{"formula": "MoO3·H2O", "sg": "#14", "xc": "r2SCAN+rVV10", "formation energy [eV per atom]": -1.65, "lab value": "H2MoO4 (P-1): formation enthalpy -1046 kJ/mol (white form)"}
{"formula": "Al3ZrC3", "sg": "#194", "xc": "r2SCAN+rVV10", "highest plasma frequency of any direction [eV]": 5.16, "difference between the highest and the lowest plasma frequency [eV]": 4.16}